Computed values

formula  space group  theory  remark  mixing enthalpy with respect to I-42m NaLaHf2O6 and I-42m NaLaZr2O6 [meV/atom]
NaLaHfZrO6  I-4, #82  GGA-PBEsol  doubtful: it includes the strain energy of another functional's geometry  -0.037